Calculated properties

formula & space group & system & theory & remark & result \\
\hline
VIr3 & Pm-3m & Ta substituting for V, 1 in 8 & DFT-PBEsol & - & lattice constant a 3.806 Å; ⟨d⟩ from the doped site to its 12 NNs 2.723 Å; volumetric strain based on volume per atom 0.968 % \\
LaPt2SnP & P4/nmm & (110) surface, 4.5 Å film & HISS & doubtful: it includes the strain energy of another functional's geometry & surface energy per unit area 0.98 J m-2 \\
TiPt5 & P2/m & - & DFT (r2SCAN) & - & lattice constant a 3.889 Å; lattice parameter b 3.979 Å; unit cell dimension c 6.206 Å; density 18.63 g cm⁻³; ⟨d$_{NN}$⟩ 2.719 Å; mean bond length at the Ti site for 12-fold coordination 2.753 Å \\
Fe$_{2}$Al & I4/mmm, No. 139 & (101) slab, 13.6 Å slab & DFT-PBEsol & - & work function 4.27 eV \\